Computed values

- KBaAg (Cmcm), wavelength: 530, thickness: 10: PBE lowest plasma energy ħω_p over all polarisations 2.06 eV, spectral width of the transparent region above the lowest plasmon frequency 0.00 eV, optical reflectivity at a wavelength of 530 nm 51 %, plasmonic quality factor −ε$_1$/ε$_2$ at 530 nm 0.76, L* value 78, redness (a*) 1
- VFeGe (F-43m): r²SCAN theoretical density 6.76 g cm⁻³, atomization energy per atom 4.52 eV atom⁻¹, DOS at the Fermi level 0.43 per eV per atom
- SrGa2Br5Cl (P212121): HSE06 computed energy gap 4.46 eV
- α-molybdenum disilicide: phonons alone in PBEsol, at 300 K electron mean free path at 300 K 37.4 nm